Calculated properties

Ga4AlPSb4 (space group R3m, No. 160) / PET-MAD-S 1.6 (machine-learned potential) (remark: without LO-TO splitting) / highest zone-center phonon frequency 350 cm⁻¹
Sc2Co3Ga (space group R-3m, No. 166), +1% uniaxial strain along [1-100], other dimensions held / PBEsol / lowest optical phonon at the zone centre (negative if imaginary) 92.72 cm⁻¹